Computed values

crystal; system; functional; remark; result
clean ruthenium (0001) surface; "reaction Hf(NMe2)4 → C8H23HfN4* + H* (by C-H scission; Hf(NMe2)4 = tetrakis(dimethylamido)hafnium) at a full inhibitor layer of aniline (bound by aniline → C6H6N* + ½ H2; 1.9 per nm²), less one molecule per cell,, 1.57 nm² cell, gas at 10 Pa"; transition-state theory on optB88-vdW//r²SCAN+rVV10; "not checked against measurements; with estimated vibrations"; "Arrhenius activation energy of the reaction from the adsorbed state (250 °C) 0.54 eV; log10 of the rate constant of the reaction from the adsorbed state in s⁻¹ (250 °C) 7.9; log10 of the reverse rate constant in s⁻¹ (250 °C) 3.6; log10 of the reaction probability per collision (250 °C) 0.0"
clean copper (111) surface; "reaction Ru(tmm)(CO)3 → Ru(CO)3* + tmm* (Ru(tmm)(CO)3 = tricarbonyl(trimethylenemethane)ruthenium) at a full inhibitor layer of aniline (bound by aniline → C6H6N* + ½ H2; 5.4 per nm²), 1.48 nm² cell, gas at 10 Pa"; transition-state theory on optB88-vdW//r²SCAN+rVV10; "not checked against measurements; a structure isn't fully relaxed; a surface atom is drawn up, over an unknown barrier; from a constrained structure, not a true saddle; its electronic state is in doubt; with estimated vibrations"; "Arrhenius activation energy of the reaction from the adsorbed state (250 °C) 3.23 eV; log10 of the rate constant of the reaction from the adsorbed state in s⁻¹ (250 °C) -17.9; log10 of the reaction probability per collision (250 °C) -32.1"
amorphous Al2O3 with 7.2 OH per nm²; "reaction O-H* + MoO2Cl2 → O-MoO2Cl* + HCl at a full inhibitor layer of pivalic acid (bound by tBuCOOH + OH* → C5H9O2* + H2O; 3.6 per nm²), less one molecule per cell,, 1.11 nm² cell, gas at 10 Pa"; transition-state theory on HSE06-D3(BJ)//r²SCAN+rVV10; "not checked against measurements; from a constrained structure, not a true saddle; one patch of a glass that a learned potential made; the slab has a lower form; the true top may be higher; with estimated vibrations"; "Arrhenius activation energy of the reaction from the adsorbed state (400 °C) 1.05 eV; log10 of the rate constant of the reaction from the adsorbed state in s⁻¹ (400 °C) 5.4; log10 of the reaction probability per collision (400 °C) -3.8"
amorphous SiO2 with 4.1 OH per nm²; reaction O-H* + HfCl4 → O-HfCl3* + HCl, 1.45 nm² cell, gas at 10 Pa; transition-state theory on ωB97M-V//r²SCAN+rVV10; "r2SCAN+rVV10 missed its lab check on sticking probabilities; one patch of a glass that a learned potential made; the slab has a lower form"; "Arrhenius activation energy of the reaction from the adsorbed state (250 °C) 0.60 eV; log10 of the rate constant of the reaction from the adsorbed state in s⁻¹ (250 °C) 6.8; log10 of the reverse rate constant in s⁻¹ (250 °C) 8.7; log10 of the reaction probability per collision (250 °C) 0.0"
amorphous Si3N4 with 4.3 NH2 and 4.3 NH per nm²; "reaction Ru(dmbd)(CO)3 → Ru(dmbd)(CO)2* + CO (Ru(dmbd)(CO)3 = tricarbonyl(2,3-dimethylbutadiene)ruthenium) at a full inhibitor layer of acetic acid (bound by AcOH + NH2* → C2H3O2* + NH3; 4.3 per nm²), less one molecule per cell,, 1.16 nm² cell, gas at 10 Pa"; transition-state theory on ωB97M-V//r²SCAN+rVV10; "not checked against measurements; an unconfirmed saddle; its edge-sharing tetrahedra may be unusually reactive; one patch of a glass that a learned potential made; the slab has a lower form; with estimated vibrations"; "Arrhenius activation energy of the reaction from the adsorbed state (250 °C) 1.85 eV; log10 of the rate constant of the reaction from the adsorbed state in s⁻¹ (250 °C) -3.7; log10 of the reverse rate constant in s⁻¹ (250 °C) 3.7; log10 of the reaction probability per collision (250 °C) -15.3"
amorphous HfO2 surface with an OH density of 6.7 nm⁻²; "reaction [C2H3O2]* + Hf(MeCp)2Me2 → Me* + [C2H3O2]Hf(MeCp)2Me* (Hf(MeCp)2Me2 = dimethylbis(methylcyclopentadienyl)hafnium) at a full inhibitor layer of acetic acid (bound by AcOH + OH* → C2H3O2* + H2O; 6.7 per nm²), 1.19 nm² cell, gas at 10 Pa"; transition-state theory on HSE06-D3(BJ)//r²SCAN+rVV10; "not checked against measurements; from a constrained structure, not a true saddle; one patch of a glass that a learned potential made; with estimated vibrations"; "Arrhenius activation energy of the reaction from the adsorbed state (250 °C) 2.12 eV; log10 of the rate constant of the reaction from the adsorbed state in s⁻¹ (250 °C) -9.1; log10 of the forward rate per site in s⁻¹, ignoring the reverse reaction (250 °C) -16.1"
clean (100) surface of TiN; "reaction RuCp2 → C10H9Ru* + H* (by C-H scission, on the surface's metal atoms; RuCp2 = bis(cyclopentadienyl)ruthenium) at a full inhibitor layer of trimethoxy(propyl)silane (bound by Si(nPr)(OMe)3 → SiC5H13O2* + CH3O*; 1.7 per nm²), less one molecule per cell,, 1.78 nm² cell, gas at 10 Pa"; transition-state theory on rev-vdW-DF2//r²SCAN+rVV10; "not checked against measurements; from a constrained structure, not a true saddle; with estimated vibrations"; "Arrhenius activation energy of the reaction from the adsorbed state (250 °C) 0.56 eV; log10 of the rate constant of the reaction from the adsorbed state in s⁻¹ (250 °C) 7.4; log10 of the reaction probability per collision (250 °C) -3.4"
clean tungsten (110) surface; "reaction AlMe2(OiPr) → AlC4H10O* + CH3* (AlMe2(OiPr) = isopropoxodimethylaluminium) at a full inhibitor layer of butanethiol (bound by BuSH → C4H9* + S* + ½ H2; 2.7 per nm²), 1.48 nm² cell, gas at 10 Pa"; transition-state theory on rev-vdW-DF2//r²SCAN+rVV10; "not checked against measurements; from a constrained structure, not a true saddle; the inhibitors move aside, over an unknown barrier; the top may be a constrained point on the way into the layer; with estimated vibrations"; "Arrhenius activation energy of the reaction from the adsorbed state (250 °C) 0.71 eV; log10 of the rate constant of the reaction from the adsorbed state in s⁻¹ (250 °C) 6.6; log10 of the reverse rate constant in s⁻¹ (250 °C) -0.9; log10 of the forward rate per site in s⁻¹, ignoring the reverse reaction (250 °C) -3.4"